{"compound": "Cu2WO4", "space_group": "P-1, No. 2", "method": "the study of doping limits (r²SCAN, against HSE06's band edges)", "n-type doping limit (E_CBM − EF) [eV]": 1.07, "p-type pinning energy relative to the VBM [eV]": 0.05}
{"compound": "UHfNb2C4", "space_group": "R3m, No. 160", "method": "r²SCAN", "remark": "the magnetic order is undecided", "maximum on-site magnetic moment [Bohr magnetons]": 1.16, "Js [T]": 0.17, "modulus of the electron spin polarization P(EF) [%]": 28, "energy advantage of parallel spin alignment over the best alternative arrangement [meV per magnetic atom]": 3}
{"compound": "kutnahorite (CaMn(CO3)2)", "method": "r²SCAN+U", "enthalpy of formation [eV atom⁻¹]": -2.19}
{"compound": "AgMg2GaTe4", "space_group": "I-42m, No. 121", "method": "r²SCANh", "theoretical smallest direct gap [eV]": 2.29, "calculated density [g cm⁻³]": 4.76, "energy relative to competing phases [meV atom⁻¹]": 12}
{"compound": "layered perovskite K2ZnF4", "method": "r²SCAN+rVV10", "bulk modulus [GPa]": 57}
{"compound": "Sr4CoNbO8", "space_group": "Cmmm", "system": "(010) surface, no spin", "method": "r²SCAN", "E_vac − E_VBM [eV]": 3.05}
{"compound": "cubic GeTe", "space_group": "Fm-3m, No. 225", "method": "r²SCAN+rVV10", "theoretical smallest direct gap [eV]": 0.12}
{"compound": "PbBi2Se4", "space_group": "R-3m", "method": "the study of doping limits (r²SCAN+rVV10, against HSE06's band edges)", "n-type doping limit (E_CBM − EF) [eV]": 0.02, "p-type pinning energy relative to the VBM [eV]": 0.25}
{"compound": "PdRu2Nb4Te12", "space_group": "C2/m, No. 12", "system": "(20-1) surface", "method": "r²SCAN+rVV10", "surface energy σ [J/m2]": 0.21}
{"compound": "hcp Mg", "space_group": "P63/mmc", "system": "(10-11) surface", "method": "r²SCAN+rVV10", "surface energy σ [J/m2]": 0.80, "experiment": "Mg (P63/mmc): mean surface energy = 0.79 J/m²"}
{"compound": "ordered Mg0.75Zn0.25Te", "space_group": "P-43m, No. 215", "system": "antimony dopant on a tellurium site (SbTe)", "method": "the study of a defect (r²SCAN+rVV10, against HSE06's band edges)", "defect formation energy at mid-gap under the most favorable growth conditions [eV]": 0.99}
{"compound": "NiBe3", "space_group": "I4/mmm, No. 139", "system": "(110) surface", "method": "r²SCAN", "remark": "on (110), O next to Be, H to Be and Ni", "r2SCAN final-state (FS) energy of H2O split into neighbouring adsorbates [eV]": -2.46}
{"compound": "Zr6PtGa", "space_group": "Pm-3", "method": "r²SCAN", "bulk modulus [GPa]": 117}
{"compound": "Ba3SrTa2O9", "space_group": "P-3m1, No. 164", "method": "G₀W₀@r²SCAN, before the exciton", "theoretical Eg (G0W0, no excitonic correction) [eV]": 5.56}
{"compound": "Co2Ni6Cu3", "space_group": "R-3m, No. 166", "method": "r²SCAN, from the Fermi surface", "mean plasma frequency [eV]": 6.42}
{"compound": "AgGeSiP3", "space_group": "Cm, No. 8", "method": "r²SCAN", "cell volume per atom [A^3/atom]": 20.1}